DFT results

crystal  space group  functional  mean distance from the Y site to its 4 nearest neighbours [Å]
YGa2BN4  Pm  PBEsol  2.172
YGa2AlN4  Pm  PBEsol  2.189
AlYIn2Sc2N6  Cm  PBE  2.229
Al3Y2B3N8  Pm  r2SCAN  2.186
Y2GaBN4  Cm  PBE  2.274
Al2YBN4  Pm  PBE  2.379
In3Y2BN6  Cm  PBE  2.289
Al2GaYN4  Pm  r2SCAN  2.193